formula	system	theory	remark	Bader partial charge on the reacting N atom in the transition-state structure [e]	Bader partial charge on the reacting Mo atom in the transition-state structure [e]	Bader partial charge on the reacting C atom in the transition-state structure [e]
amorphous Si3N4 with 4.3 NH2 and 4.3 NH per 100 Å² of surface	reaction Mo(CO)6 → Mo(CO)5* + CO at a full inhibitor layer of 2,2,6,6-tetramethyl-3,5-heptanedione (enol) (bound by Hthd + NH2* → C11H19O2* + NH3; 1.7 per nm²), less one molecule per cell,, supercell area of 1.16 nm²	r²SCAN+rVV10	one patch of a glass that a learned potential made; the reference layer relaxed to a lower form; the slab has a lower form	-1.56	1.43	1.13